formula & space group & case & theory & remark & result \\
\hline
ferroelectric lithium niobate & - & Li-site Fe & DFT (r2SCAN) & this charge state isn't settled & Bader charge of the Fe atom (defect charge +5) 2.01 e \\
anosovite-type tantalum(V) nitride & - & Fe interstitial defect & DFT (r2SCAN) & - & Bader charge of the Fe atom (defect charge +4) 1.50 e; Bader charge of the Fe atom (defect charge +3) 1.52 e; Bader charge of the Fe atom (defect charge +2) 1.27 e; Bader charge of the Fe atom (defect charge +1) 0.99 e; Bader charge of the Fe atom (defect charge 0) 0.71 e \\
rhombohedral Pb2ZrTiO6 (PZT 50/50) & R3m & Fe interstitial defect & DFT (r2SCAN) & - & Bader charge of the Fe atom (defect charge +5) 1.61 e; Bader charge of the Fe atom (defect charge +4) 1.64 e; Bader charge of the Fe atom (defect charge +3) 1.48 e; Bader charge of the Fe atom (defect charge 0) 0.73 e \\
3R-indium monoselenide & - & Fe interstitial defect & r²SCAN+rVV10 & - & Bader charge of the Fe atom (defect charge +2) 1.06 e; Bader charge of the Fe atom (defect charge +1) 0.77 e; Bader charge of the Fe atom (defect charge 0) 0.00 e \\
FeCl2 (10-14) surface & - & top Fe atom (originally bonded to 5 Cl) carrying 2 py (py = pyridine), A = 1.50 nm² per surface cell & r²SCAN+rVV10 & - & Bader charge of the Fe atom 1.35 e; total Bader charge of the ligands 0.11 e; outward displacement of the Fe atom 1.48 Å; length of the Fe atom's shortest bond to the surface 2.24 Å; number of the Fe atom's remaining bonds to the surface 2 \\